First-principles data

lone W adatom on the Pt-alloyed Cu(111) surface, with Pt in 25% of top-layer sites by r²SCAN+rVV10 (remark: the added element's arrangement is assumed) -> distance to the nearest Cu atom (at the easiest hop's saddle) 2.32 Å, height above the clean surface's outermost atom (at the easiest hop's saddle) 1.62 Å, Bader charge (at the easiest hop's saddle) 0.57 e, magnitude of its Hirshfeld spin moment (at the easiest hop's saddle) 2.86 μB